* Mg3CdO4 [Cm], temperature: 300, mass of: Cd, mass: 65.4: Boltzmann equation in r2SCAN, with Cd's mass set to 65.4 coherence fraction κ_C/(κ_P + κ_C) at 300 K from r2SCAN BTE calculations with one element's mass modified 1.00 %, relative weight of four-phonon processes in the scattering of heat-conducting phonons at 300 K after changing the mass of one atomic species (r2SCAN Boltzmann transport) 7.0 %, mean free path Λ_50 at which the normalized cumulative κ_lat reaches 0.5 (r²SCAN BTE, one element's mass modified, T = 300 K) 30.3 nm, κ_L along a at 300 K (BTE, r2SCAN, one element's mass modified) 21.27 W m⁻¹ K⁻¹, b-direction κ_ph at 300 K from the Peierls–Boltzmann equation at the r²SCAN level, with one element assigned a different atomic mass 29.98 W m⁻¹ K⁻¹, c-axis lattice thermal conductivity at 300 K from the Boltzmann transport equation in r2SCAN with the atomic mass of one element altered 20.23 W m⁻¹ K⁻¹
* YTa3O9 [P21/m], temperature: 300, mass of: Y, mass: 175.0: Boltzmann equation in r2SCAN, with Y's mass set to 175 coherence fraction κ_C/(κ_P + κ_C) at 300 K from r2SCAN BTE calculations with one element's mass modified 9.99 %, relative weight of four-phonon processes in the scattering of heat-conducting phonons at 300 K after changing the mass of one atomic species (r2SCAN Boltzmann transport) 5.9 %, mean free path Λ_50 at which the normalized cumulative κ_lat reaches 0.5 (r²SCAN BTE, one element's mass modified, T = 300 K) 18.6 nm, κ_L along a at 300 K (BTE, r2SCAN, one element's mass modified) 4.93 W m⁻¹ K⁻¹, b-direction κ_ph at 300 K from the Peierls–Boltzmann equation at the r²SCAN level, with one element assigned a different atomic mass 7.96 W m⁻¹ K⁻¹, c-axis lattice thermal conductivity at 300 K from the Boltzmann transport equation in r2SCAN with the atomic mass of one element altered 4.71 W m⁻¹ K⁻¹